Simulation summary

With DFT-HSE06, we obtain for the (100) facet of Fe1 La1 P2 Ru1 [I-4m2, no. 119] (t_film = 3.9 Å) a theoretical bandgap energy of 0.00 eV. Calculations on Se3 V2 [P-1, no. 2] with DFT-PBEsol (remark: not the ground state) yield a theoretical bandgap energy of 0.00 eV. Calculations on a (11-20) film of magnesium carbodiimide (roughly 8 Å in thickness, outermost Mg sites occupied by Cd) with HISS+SOC yield a theoretical bandgap energy of 4.18 eV. With DFT-r2SCAN, we obtain for a (110) film of Ag2 Hf1 Zr1 (roughly 7 Å in thickness, outermost Zr sites occupied by Ti) a theoretical bandgap energy of 0.00 eV. With DFT-PBEsol, we obtain for the (110) facet of C1 N1 Y4 [Imma, no. 74] (t_film = 5.0 Å) a theoretical bandgap energy of 0.00 eV. With DSH, we obtain for hexagonal YGaO3 [P63cm, no. 185] a theoretical bandgap energy of 5.93 eV. With DFT-PBEsol, we obtain for Bi1 Ru8 Sb1 Y6 [P2/m, no. 10] a theoretical bandgap energy of 0.00 eV. Calculations on the (10-10) facet of In5 Pt1 Y3 [P-62m, no. 189] (t_film = 6.4 Å) with HSEsol yield a theoretical bandgap energy of 0.00 eV. With sX-LDA, we obtain for Au2 Hg1 S1 Se1 Si1 Te2 [Cm, no. 8] a theoretical bandgap energy of 0.75 eV. With DFT-HSE06, we obtain for the (010) facet of As2 Ca1 Hg1 Sr1 [Cmc21, no. 36] (t_film = 17.0 Å) a theoretical bandgap energy of 0.71 eV. Calculations on the (311) facet of β-dimagnesium silicide (t_film = 11.4 Å) with HSE12s yield a theoretical bandgap energy of 0.31 eV. Experiment gives bulk Mg2Si (antifluorite, Fm-3m) a band gap of 0.77 eV (0 K). With DFT-HSE06, we obtain for Ti4FeNi [Cmmm] a theoretical bandgap energy of 0.00 eV. Calculations on anti-Ruddlesden–Popper Ca4As2O with DFT-HSE06 yield a theoretical bandgap energy of 1.97 eV. Calculations on the (001) facet of B2 Ir1 La2 N2 Rh1 [P-4m2, no. 115] (t_film = 7.5 Å) with DFT-PBEsol yield a theoretical bandgap energy of 0.00 eV. With DFT-HSE06, we obtain for a (111) film of titanium trialuminide (≈9-Å-thick layer) a theoretical bandgap energy of 0.00 eV. Calculations on a (110) film of SrCaSn (about 11 Å thick, with Pb for the outermost Ca) with DFT-r2SCAN (remark: doubtful: the gap is so narrow that the bands may be crossed or inverted) yield a theoretical bandgap energy of 0.10 eV.